DFT results

compound & space group & system & functional & result \\
\hline
rhombohedral C$_6$H$_{18}$B$_3$Cl$_6$N$_3$Si$_3$ & R3c, rhombohedral & - & rVV10 & elastic constant C33 16.50 GPa; elastic constant C44 4.35 GPa; Poisson's ratio (Hill average) 0.301 \\
tetragonal Pt$_5$Sn$_2$ & P4/mmm, tetragonal & - & HSE06 & elastic constant C33 243.4 GPa; elastic constant C44 89.23 GPa; Poisson's ratio (Hill average) 0.345; longitudinal speed of sound in a polycrystal 4.154 km/s; transverse speed of sound in a polycrystal 2.022 km/s; elastic Debye temperature 260.9 K \\
rhombohedral AlBP$_2$ & R3m, rhombohedral & - & r2SCAN & elastic constant C33 292.6 GPa; elastic constant C44 60.73 GPa; Poisson's ratio (Hill average) 0.227; Vickers hardness (empirical estimate) 11.28 GPa; longitudinal speed of sound in a polycrystal 9.022 km/s; transverse speed of sound in a polycrystal 5.361 km/s \\
hexagonal Cr$_2$N & - & - & PBEsol & elastic constant C33 446.7 GPa; elastic constant C44 183.2 GPa; Poisson's ratio (Hill average) 0.286; longitudinal speed of sound in a polycrystal 8.667 km/s; transverse speed of sound in a polycrystal 4.741 km/s; elastic Debye temperature 747.4 K \\
hexagonal YAgO$_2$ & P6$_3$/mmc, hexagonal & - & HSE06 & elastic constant C33 261.0 GPa; elastic constant C44 11.16 GPa; Poisson's ratio (Hill average) 0.366 \\
tetragonal Sr$_2$RhZnN & P4/mmm, tetragonal & - & WC & elastic constant C33 304.3 GPa; elastic constant C44 34.63 GPa; Poisson's ratio (Hill average) 0.286; longitudinal speed of sound in a polycrystal 4.926 km/s; transverse speed of sound in a polycrystal 2.699 km/s; elastic Debye temperature 324.7 K \\
V4WC4P & R-3m & - & r2SCAN & elastic constant C33 451.0 GPa; elastic constant C44 104.6 GPa; Poisson's ratio (Hill average) 0.305; longitudinal speed of sound in a polycrystal 7.590 km/s; transverse speed of sound in a polycrystal 4.017 km/s; elastic Debye temperature 617.0 K \\
trigonal BaSrS$_2$O$_8$ & P$\bar{3}$m1, trigonal & - & r2SCAN & elastic constant C33 80.66 GPa; elastic constant C44 30.53 GPa; Poisson's ratio (Hill average) 0.323; longitudinal speed of sound in a polycrystal 4.919 km/s; transverse speed of sound in a polycrystal 2.515 km/s; elastic Debye temperature 326.9 K \\
tetragonal W$_8$Re & I4/mmm, tetragonal & - & PBEsol & elastic constant C33 544.1 GPa; elastic constant C44 159.9 GPa; Poisson's ratio (Hill average) 0.292; longitudinal speed of sound in a polycrystal 5.265 km/s; transverse speed of sound in a polycrystal 2.851 km/s; elastic Debye temperature 379.3 K \\
W2Ru & P-3m1 & on the lattice of V2Ru & PBEsol & elastic constant C33 932.1 GPa; elastic constant C44 127.4 GPa; Poisson's ratio (Hill average) 0.401; longitudinal speed of sound in a polycrystal 6.068 km/s; transverse speed of sound in a polycrystal 2.472 km/s; elastic Debye temperature 354.8 K \\
tetragonal CaCo$_2$Pb$_2$ & I4/mmm, tetragonal & - & r2SCAN & elastic constant C33 115.1 GPa; elastic constant C44 24.27 GPa; Poisson's ratio (Hill average) 0.335; longitudinal speed of sound in a polycrystal 3.507 km/s; transverse speed of sound in a polycrystal 1.748 km/s; elastic Debye temperature 211.1 K \\
VRe7 & P4/mmm & on the lattice of VW7 & r2SCAN & elastic constant C33 380.2 GPa; elastic constant C44 149.7 GPa; Poisson's ratio (Hill average) 0.305; longitudinal speed of sound in a polycrystal 4.865 km/s; transverse speed of sound in a polycrystal 2.575 km/s; elastic Debye temperature 343.2 K \\
trigonal La$_2$Au$_6$Tl & P$\bar{3}$m1, trigonal & constrained to the La$_2$Au$_6$Al lattice & r2SCAN & elastic constant C33 170.6 GPa; elastic constant C44 38.37 GPa; Poisson's ratio (Hill average) 0.419; longitudinal speed of sound in a polycrystal 3.259 km/s; transverse speed of sound in a polycrystal 1.216 km/s; elastic Debye temperature 147.3 K \\
ScIrRuB2 & I-4m2 & - & PBEsol & elastic constant C33 256.5 GPa; elastic constant C44 85.71 GPa; Poisson's ratio (Hill average) 0.305; longitudinal speed of sound in a polycrystal 5.876 km/s; transverse speed of sound in a polycrystal 3.113 km/s; elastic Debye temperature 452.6 K \\
tetragonal CaZnBiSb & I4/mmm, tetragonal & - & r2SCAN & elastic constant C33 52.95 GPa; elastic constant C44 15.57 GPa; Poisson's ratio (Hill average) 0.289; longitudinal speed of sound in a polycrystal 3.207 km/s; transverse speed of sound in a polycrystal 1.748 km/s; elastic Debye temperature 193.7 K \\
trigonal H$_2$Cd$_2$O$_3$ & P$\bar{3}$m1, trigonal & - & LDA & elastic constant C33 122.6 GPa; elastic constant C44 2.35 GPa; Poisson's ratio (Hill average) 0.409 \\